{"formula": "bare W(110) surface", "case": "(cyclopentadienyl)tris(dimethylamido)hafnium adsorbed on a full inhibitor layer of pyrrole (bound by pyrrole → C4H4N* + ½ H2; 4.7 per nm²), 1.48 nm² supercell, gas pressure 10 Pa", "xc": "transition-state theory on rev-vdW-DF2//r2SCAN+rVV10", "remark": "not checked against measurements; with estimated vibrations", "log10 of the equilibrium fractional coverage of the molecular (non-dissociated) precursor state at 250 °C, ignoring its reactions": -7.2}
{"formula": "a-SiO2 (4.1 OH/nm²)", "case": "MoO2Cl2 adsorbed on a full inhibitor layer of ethanol (bound by EtOH + OH* → C2H5O* + H2O; 3.4 per nm²), less one molecule per cell,, 1.45 nm² supercell, gas pressure 10 Pa", "xc": "transition-state theory on rev-vdW-DF2//r2SCAN+rVV10", "remark": "not checked against measurements; one patch of a glass that a learned potential made; the slab has a lower form; with estimated vibrations", "log10 of the equilibrium fractional coverage of the molecular (non-dissociated) precursor state at 400 °C, ignoring its reactions": -9.2}